Relaxed structures from a DFT study of the reaction Rh(CH2CHCH2)(CO)2* → Rh(CH2CHCH2)(CO)* + CO* on Si-terminated MnP-type RhSi(011) (axes b < a < c) precovered with 7.6 Cl per nm²

They can include metastable forms and reference structures, such as a clean host or a free molecule. Learned potentials proposed many of the starting structures, and made any amorphous part.

A slab (Cl12Rh48Si48), relaxed in rev-vdW-DF2 with the first 48 atoms held:
108
Lattice="13.2151 0 0 -5.5688 11.9845 0 0 0 25" pbc="T T F"
Si 12.645 1.027 6
Si 5.431 1.414 6
Si 7.949 4.023 6
Si 0.735 4.41 6
Si 3.253 7.019 6
Si 9.255 7.406 6
Si -1.443 10.016 6
Si 4.559 10.403 6
Rh 10.353 0.718 6.726
Rh 1.421 2.201 6.726
Rh 5.657 3.714 6.726
Rh 9.94 5.197 6.726
Rh 0.961 6.71 6.726
Rh 5.244 8.194 6.726
Rh -3.735 9.707 6.726
Rh 0.548 11.19 6.726
Rh 3.475 0.243 6.992
Rh 7.711 1.756 6.992
Rh -1.221 3.239 6.992
Rh 3.015 4.752 6.992
Rh 7.298 6.235 6.992
Rh -1.681 7.748 6.992
Rh 2.602 9.231 6.992
Rh 6.838 10.744 6.992
Si 3.701 2.543 7.718
Si 9.702 2.93 7.718
Si -0.995 5.539 7.718
Si 5.006 5.926 7.718
Si 7.524 8.535 7.718
Si 0.31 8.922 7.718
Si 2.828 11.531 7.718
Si -4.386 11.918 7.718
Si 0.161 2.173 8.795
Si 6.162 2.559 8.795
Si 8.68 5.169 8.795
Si 1.466 5.556 8.795
Si 3.984 8.165 8.795
Si -3.23 8.552 8.795
Si -0.712 11.161 8.795
Si 5.289 11.548 8.795
Rh 6.848 0.35 9.521
Rh 11.084 1.863 9.521
Rh 2.152 3.346 9.521
Rh 6.388 4.859 9.521
Rh -2.544 6.343 9.521
Rh 1.692 7.856 9.521
Rh 5.975 9.339 9.521
Rh -3.004 10.852 9.521
Rh 3.746 5.934 9.729
Rh 8.072 7.41 9.748
Rh 3.376 10.405 9.735
Rh 4.24 1.403 9.8
Rh 8.44 2.921 9.758
Rh -0.481 4.385 9.756
Rh -0.947 8.929 9.796
Rh 7.576 11.922 9.791
Si 9.109 0.723 10.499
Si 1.963 1.065 10.495
Si 4.434 3.739 10.479
Si 10.468 4.057 10.518
Si -0.286 6.714 10.519
Si 5.784 7.055 10.485
Si 8.23 9.707 10.518
Si 1.089 10.061 10.483
Si 5.66 0.391 11.613
Si 11.64 0.806 11.601
Si 0.95 3.495 11.605
Si 6.983 3.838 11.646
Si 4.753 9.361 11.647
Si -2.452 9.811 11.61
Si 9.462 6.406 11.655
Si 2.262 6.799 11.708
Rh 3.028 4.572 12.215
Rh 7.146 6.139 12.217
Rh 2.431 9.137 12.183
Rh 7.657 1.589 12.271
Rh -1.317 3.112 12.316
Rh -1.754 7.6 12.334
Rh 6.747 10.565 12.284
Rh 3.351 0.108 12.365
Rh 0.684 1.135 12.448
Rh 4.534 7.129 12.437
Rh 5.036 2.599 12.473
Rh 9.254 4.146 12.468
Rh 0.283 5.63 12.462
Rh 8.822 8.625 12.51
Rh -0.169 10.147 12.508
Rh 4.133 11.591 12.472
Si 2.731 2.365 13.016
Si 9.856 1.946 13.291
Si 5.224 4.963 13.286
Si -1.972 5.27 13.316
Si 0.568 7.94 13.295
Si 6.573 8.193 13.337
Si -4.286 10.959 13.346
Si 1.936 11.174 13.357
Cl 6.445 1.995 14.38
Cl -0.289 2.261 14.411
Cl -2.992 7.989 14.416
Cl 5.515 10.959 14.38
Cl -1.31 11.107 14.431
Cl 0.855 7.683 15.328
Cl 9.753 2.025 15.35
Cl 5.136 4.95 15.355
Cl -1.85 5.17 15.38
Cl 6.552 8.108 15.401
Cl -4.384 11.026 15.411
Cl 2.003 11.091 15.417
